First-principles data

compound; case; functional; remark; theoretical width of the largest electronic gap close to EF [eV]; theoretical occupied-unoccupied gap [eV]
stannite Cu2ZnSnS4; W replacing Sn (W_{Sn}), 1 in 5; evGW0@r²SCAN; doubtful; 0.342; 0.342